DFT results

the C11b MoSi2(110) / CsCl-type IrAl(110) junction, listed from the bottom up, matched at 8:11 surface cells, strained by up to 2%, each crystal's close-packed rows turned from the last one's by 13° / PBEsol + Landauer transport (remark: the same calculation in r2SCAN missed its lab check on sharp joins of pure metals; an idealized interface; sensitive to the cell, as the crystal has few channels) / resistance-area product: 22.3 fΩ m² / average reflected fraction of electrons incident from the lower MoSi2 crystal: 69.5 % / ⟨R⟩ from the top IrAl side: 89.4 % / areal Landauer conductance: 0.03569 ×10¹⁵ S/m²
Langmuir–Hinshelwood step from Rh(acac)3* and O* to Rh(CH3C(O)CHC(CH2)O)(acac)2* and OH* on Rh(111), acac: acetylacetonate / r2SCAN+rVV10//rev-vdW-DF2 (remark: the same calculation in rev-vdW-DF2 missed its lab check; the barrier may be too low, as DFT didn't follow the whole path; the slab's lower magnetic state isn't used) / activation energy Ea (reference: reactants adsorbed separately): 1.04 eV
amorphous multicomponent oxide with In, Ga and Zn cations in a mole ratio of 3:1:1, O atom (bonded to 1 In, 1 Ga and 2 Zn at 1.92 to 2.17 Å), pristine, quenched model 2 / LAK on r2SCAN geometries (remark: such values missed their lab check; a learned potential made the glass) / C_Q(¹⁷O): -2.17 MHz
4H-silicon carbide, complex formed by chlorine replacing carbon and a carbon vacancy, at two h-type C lattice sites, spin moment 0 μB in the +1 charge state and 1 μB in the 0 charge state / DD-r2SCAN (remark: such values missed their lab check) / photon energy of vertical emission on electron capture at charge +1, if radiative: 0.28 eV / vertical photoionisation energy for electron release from charge state 0: 1.63 eV / vertical PL energy, valence band hole captured by the defect at q = 0: 1.87 eV / vertical hole photoionization energy of the defect in charge state +1: 3.23 eV
*H2O2 → *OOH + *H over Ir(111) / optB88-vdW//rev-vdW-DF2 (remark: not checked against measurements) / reaction energy with each species adsorbed separately: -0.07 eV
GaN(0001), with OH on three in four of the top Ga atoms and H2O on the rest, (dimethylamino)trimethylsilane adsorbed, 1.05 nm² cell, gas at 10 Pa / transition-state theory on HSE06-D3(BJ)//r2SCAN+rVV10 (remark: not checked against measurements; the polar slab has an unscreened field; the slab has a lower form) / log10 of the equilibrium fractional coverage of the molecular (non-dissociated) precursor state at 250 °C, ignoring its reactions: -8.1
OH-terminated SiO2(101) (α-cristobalite, single silanols, 4.9 OH nm⁻²), etch step (*O)3TiF + HF(g) → (*O)2TiF2···*OH (HF adding across the Ti-O back bond; Ti in place of the reacting Si atom), computational cell spanning 1.63 nm² in the surface plane / HSE06-D3(BJ)//r2SCAN+rVV10 / calculated E_gap (thin slab, incl. surface states, before reaction): 6.39 eV / energy of the highest occupied state of the initial slab, referenced to vacuum: -9.16 eV / E_LUMO (slab, before reaction, vs. vacuum): -2.77 eV / calculated thin-slab band gap including surface states at the transition state: 5.95 eV / calculated HOMO–LUMO gap of the thin slab with the reaction products adsorbed, including surface states: 5.99 eV
rutile (titanium dioxide), magnesium replacing titanium, charge -2, atom: O with 2 Ti at 1.87 to 1.88 Å and 1 Mg at 2.04 Å, 2.0 Å from the defect / r2SCAN ΔSCF (remark: such values missed their lab check) / O 1s core-electron binding energy shift (ΔCEBE) relative to the pristine lattice: -0.20 eV / initial-state O 1s binding-energy shift with respect to the pristine crystal: -0.32 eV / screening contribution to the O 1s binding-energy shift with respect to the pristine crystal: 0.12 eV
a-InGaZnO4 with OH coverage of 6.9 nm⁻², F atom (in ClF; bonded to Cl; accepting an H bond from O) of reacted ClF3 (split into ClF2O (with O from the slab, on In) and F (on In)), adsorption density 0.86 nm⁻² / r2SCAN ΔSCF on r2SCAN+rVV10 geometries (remark: its lab check passed, but had no case like this; one small patch, and a learned potential made the glass; the surface is metastable, as it has a lower form; other products may be lower; less sure, as electrons probably drifted into a level that the hole pulls down) / F 1s core ionization energy (relative to the vacuum level of the surface with no adsorbate, calibrated using one experimental peak): 689.29 eV
gaseous BCl3(OH2), name: aquatrichloroboron / r2SCAN-D4//ωB97X-D3(BJ) (remark: not checked against measurements) / VIE: 10.16 eV / AIE: 9.98 eV / adiabatic electron affinity (optimised anion fragmented but still loosely held together): 1.01 eV / VDE (fragmented anion, loosely held together): 5.10 eV
vacuum-separated HfO2 (100) slab containing 2 cation planes and constructed from the non-centrosymmetric orthorhombic structure (space group Pca2_1), polar along c, each face carrying 2 H2O per 25 Å² surface cell / LDA on r2SCAN+rVV10 geometries (remark: not checked against measurements; sensitive to the arrangement of H) / size of the vacuum-level shift from one face to the other: 0.00 eV
AlAs (space group F-43m), coherent twin boundary on (111), a rotation twin, under 2% tensile biaxial strain in the plane / r2SCAN / expansion normal to the fault plane: 0.015 Å / −eΔφ across the fault, going toward the cation face (φ = electrostatic potential): 0.034 eV